{"compound": "4H-silicon carbide", "system": "Ti_Si–C_Si, 4H polytype, charge -1, spin 1/2, on the quasi-cubic site of Si and the quasi-cubic site of Si, about C1 symmetry, nucleus: Si with 4 C at 1.84 to 1.91 Å, 3.01 Å from the atom with the most spin", "method": "HSE06", "remark": "rough, as it's sensitive to the k-mesh; the isotropic part lacks core polarization", "isotropic ²⁹Si hyperfine coupling a [MHz]": -12.1, "axial ²⁹Si hyperfine coupling b (A∥ = a + 2b) [MHz]": 0.24}
{"compound": "Si (silicon)", "system": "point defect Ti_i, charge 0, spin 1, about C3v symmetry, nucleus: Si with 4 Si at 2.34 to 2.35 Å, 4.52 Å from the atom with the most spin, mean of 6 alike", "method": "DD-PBE0 on HSE06 geometries", "remark": "the ground state is unsure; the isotropic part lacks core polarization", "isotropic ²⁹Si hyperfine coupling a [MHz]": -7.21, "axial ²⁹Si hyperfine coupling b (A∥ = a + 2b) [MHz]": -0.14}